DFT results

FeLa2TiO6 in P21/c
functional: HSE
mean distance from the Fe site to its 6 nearest neighbours: 2.129 Å

Zr₂Co₂FeNi in C2/m
functional: r²SCAN
mean distance from the Fe site to its 6 nearest neighbours: 2.444 Å

FeGa₂S₄ in C2/m
functional: rVV10
mean distance from the Fe site to its 6 nearest neighbours: 2.343 Å